Computed values

Crystal & Symmetry & System & Functional & Remark & Result & experiment \\
\hline
monoclinic ordered In0.25Ga0.75Sb & Pm & neutral Ga-site vacancy (site 2 of 3), 32 atoms per supercell & r²SCAN & - & computed largest gap near EF 0.215 eV; computed gap between the highest occupied and lowest unoccupied levels 0.000 eV & undoped In0.25Ga0.75Sb (alloy, F-43m): band gap = 0.5 eV (polycrystal, 300 K, electrical and optical) \\
monoclinic Ca2La2Ir & P2/m & Rh atom occupying an Ir lattice site, 1/6 substitution & r²SCAN+SOC & - & density of electronic states g(E) within roughly 0.4 eV on either side of the Fermi level 0.895 states/eV per atom & - \\
trigonal Sr3RhIn3Sn2 & P31m & neutral In-site vacancy, relative to the pure elements, supercell of 27 atoms & GGA-PBEsol & - & formation energy E_f 1.6 eV & - \\
orthorhombic SrGaP & Pnma & (010) slab, 9.1 Å thick film & r²SCAN+rVV10 & - & surface formation energy 1.0 J m⁻² & - \\
rhombohedral Ta2CrCo3 & R-3m & Mn atom occupying a Co lattice site, 1/12 substitution & r²SCAN & - & a-axis length 4.814 angstrom; unit cell dimension c 11.36 angstrom; average of the 6 shortest interatomic distances from the doping site 2.372 angstrom; change in cell volume per atom 0.236 % & - \\
trigonal Zr6PtSb2 & P31m & As atom occupying a Sb lattice site, 1/12 substitution & HSE12 & - & density of electronic states g(E) within roughly 0.4 eV on either side of the Fermi level 0.432 states/eV per atom & - \\
monoclinic ZrTa2Ru4Ga & C2/m & - & r²SCAN & - & density of electronic states g(E) within roughly 0.4 eV on either side of the Fermi level 0.580 states/eV per atom; E_mix (ref. Zr3Ru4Ga and Ta3Ru4Ga, both R-3m) -15.88 meV/atom & - \\
hexagonal Sc3RhGa3Si2 & P-62m & - & GGA-PBEsol & - & C33 209.2 GPa; C44 99.10 GPa; Poisson's ratio (Voigt–Reuss–Hill average) 0.234; longitudinal sound velocity vl (polycrystalline) 6.269 km s⁻¹; S-wave velocity of the polycrystalline material 3.697 km s⁻¹; elastic Debye temperature θD 479.7 K & - \\
Ta2Pd3 & I4/mmm & (110) surface, 7.9 Å film & r²SCAN & - & surface formation energy 2.3 J m⁻² & - \\
monoclinic Mg5MnS6 & C2/m & neutral Mg-site vacancy (site 2 of 3), 36 atoms per supercell & HSEsol & - & computed largest gap near EF 1.872 eV; computed gap between the highest occupied and lowest unoccupied levels 0.754 eV; net spin magnetic moment per cell 13 μ_B; max. atomic spin moment ms 4.560 μ_B & - \\
tetragonal Ti2Rh & I4/mmm & (001) slab, 14.5 Å thick film & GGA-PBEsol & - & density of electronic states g(E) within roughly 0.2 eV on either side of the Fermi level 1.210 states/eV per atom & - \\
AlB2-type MnB2 & P6/mmm & Al substituting for Mn, 1 in 8 & r²SCAN & not the ground state; doubtful & change in cell volume per atom 1.499 % & - \\
Gd3CoAlS7 & P63 & - & AM05+U & - & max. atomic spin moment ms 6.890 μ_B & - \\
hexagonal YCuSi & P63/mmc & Al atom occupying a Si lattice site, 1/8 substitution & r²SCAN+SOC & doubtful: it includes the strain energy of another functional's geometry & substitutional energy 1.1 eV & - \\
tetragonal Y8Ti & I4/mmm & - & GGA-PBEsol & - & formation energy 0.1 eV/atom & - \\
tetragonal Zr4NiZn3 & P4/mmm & (110) slab, 4.6 Å thick film & r²SCAN & - & surface formation energy 1.7 J m⁻² & - \\
orthorhombic Sr2GdO4 & Pbam & - & MACE-MPA-0 (machine-learned potential) & - & V/N 17 Å³ per atom & - \\
monoclinic Pd7Cu5 & C2/m & - & HSE12s & - & computed bandgap energy 0.0 eV & - \\
tetragonal GeSc2Te4 & I-4m2 & (100) slab, 5.8 Å thick film & HSE & - & computed bandgap energy 1.4 eV & - \\
orthorhombic In2Te & Cmcm & (010) slab, 6.5 Å thick film & MS0 & - & density of electronic states g(E) within roughly 0.2 eV on either side of the Fermi level 0.348 states/eV per atom & - \\
In7GaP7Sb & Cm & neutral Sb-on-P antisite (site 5 of 7), 32-atom cell, from the pure elements & LDA & doubtful: it includes the strain energy of another functional's geometry & formation energy E_f 0.5 eV & - \\
Ru3PtGeSi3 & P4mm & - & MACE-MPA-0 (machine-learned potential) & - & lowest zone-center optical phonon frequency (negative if imaginary) -28.05 cm^-1 & - \\
Pd3Ge4 & R-3m & Co substituting for Pd (next to 7 Ge and 1 Pd), 1 in 12 & PET-OMat-S (machine-learned potential) & - & substitutional energy 0.4 eV & - \\
hexagonal RbScTe2 & P63/mmc & (11-20) slab, 10.6 Å thick film & HSE & - & mean distance to the closest neighbouring atom 3.024 angstrom; distance between the top and bottom atomic planes of the slab 9.737 angstrom; closest atom–atom distance 2.771 angstrom & - \\
monoclinic Ta5Pt & C2/m & (110) slab, 12.7 Å thick film & HSE & - & density of electronic states g(E) within roughly 0.2 eV on either side of the Fermi level 0.539 states/eV per atom & - \\
monoclinic La8Sb3As2S3 & C2/m & - & LDA & - & formation energy -1.7 eV/atom & - \\
NaCl-type CeO & - & neutral O-site vacancy, supercell size: 32 atoms, chemical potential limit: Ce-rich & OFR2 & doubtful: it includes the strain energy of another functional's geometry & formation energy E_f 0.9 eV & - \\
monoclinic ordered PbS0.2Te0.8 & C2/m & (010) slab, 6.7 Å thick film & r²SCAN & - & computed bandgap energy 0.2 eV & - \\
hexagonal YMnC2 & P63/mmc & (11-20) slab, 8.4 Å thick film & GGA-PBEsol & doubtful: the result may have an error that comes from the set-up or the analysis & max. atomic spin moment ms 2.104 μ_B & - \\
CaF2 & Pnma & Ce substituting for Ca, 1 in 8 & PBEsol+U+SOC & doubtful & net spin magnetic moment per cell 1.893 μ_B; max. atomic spin moment ms 1.450 μ_B; magnitude of the largest atomic orbital magnetic moment 0.627 μ_B & - \\
Ruddlesden-Popper Sr2TiO4 & I4/mmm & Cd atom occupying a Ti lattice site, 1/5 substitution & r²SCAN & - & a-axis length 3.933 angstrom; unit cell dimension c 12.62 angstrom; average of the 6 shortest interatomic distances from the doping site 2.107 angstrom; change in cell volume per atom 2.584 % & - \\
cubic Ir7Ga & Fm-3m & Hg atom occupying a Ga lattice site, 1/4 substitution & M11-L & doubtful & density of electronic states g(E) within roughly 0.4 eV on either side of the Fermi level 0.637 states/eV per atom & - \\